| crystal | case | theory | remark | result |
|---|---|---|---|---|
| Y atom inserted into amorphous Cu50Ta50 | relaxed from the largest voids, mean over sites | RPBE on r²SCAN geometries | not checked against measurements; a learned potential made the glass | E_sol vs. bulk Y 0.75 eV |
| W atom inserted into amorphous Al3O3N | charge +3, Fermi level at mid-gap, mean over cells' lowest sites | r2SCAN meta-GGA | not checked against measurements; a learned potential made the glass | E_sol vs. bulk W 4.13 eV; E_sol vs. isolated W atom -3.80 eV |